Computed values

[r2SCAN with HSE06 band edges] ordered Ga0.75Al0.25P (#215), H_P center, ordered compound, μi set to the pure elements (remark: not checked against measurements): formation energy with Fermi level in mid gap = 3.58 eV, most stable charge with Fermi level in mid gap = 0.00 e